DFT results

r²SCAN+rVV10 predicts that NaInSe2 in R-3m has a change of the mean refractive index with pressure of 1.75 10⁻³ per GPa, a largest stress-optic coefficient of 12.07 per TPa, a largest acousto-optic figure of merit for longitudinal sound of 12.56 10⁻¹⁵ s³/kg and a largest Brillouin figure n⁷p²/ρv of 180 10⁻⁹ m² s/kg.

r²SCAN+rVV10 predicts that Tl2TiO3 in P-1 has a change of the mean refractive index with pressure of 62.63 10⁻³ per GPa, a largest acousto-optic figure of merit for longitudinal sound of 190.82 10⁻¹⁵ s³/kg and a largest Brillouin figure n⁷p²/ρv of 2201 10⁻⁹ m² s/kg.